DFT results

With RPBE//rev-vdW-DF2, we obtain for cyclo[C(CHCH2)CHCHCHCHCH]_ads → cyclo[C(CHCH)CHCHCHCHCH]_ads + H_ads at the molybdenum (111) surface an activation barrier from the adsorbed reactant of 0.86 eV and an energy of the transition state relative to the gas-phase reactant of -0.27 eV.
Calculations on the reaction dmbd* → CH3C(CH2)C(CH2)CH2* + H* on Al-terminated RuAl(100) (dmbd: 2,3-dimethylbutadiene) with rev-vdW-DF2 (remark: this method missed its lab check) yield an activation barrier from the adsorbed reactant of 1.35 eV and an energy of the transition state relative to the gas-phase reactant of -0.65 eV.
Calculations on the reaction CFO* → CO* + F* on Ir(111) with r²SCAN+rVV10//rev-vdW-DF2 (remark: the same calculation in rev-vdW-DF2 missed its lab check) yield an activation barrier from the adsorbed reactant of 0.36 eV.
Calculations on the dissociation of SiI2OC(CH3)(CHC(CH3)(O))* into SiIOC(CH3)(CHC(CH3)(O))* and I* on Ru/Si-terminated RuSi(110) (CsCl structure) with r²SCAN+rVV10//rev-vdW-DF2 (remark: the same calculation in rev-vdW-DF2 missed its lab check) yield an activation barrier from the adsorbed reactant of 0.34 eV.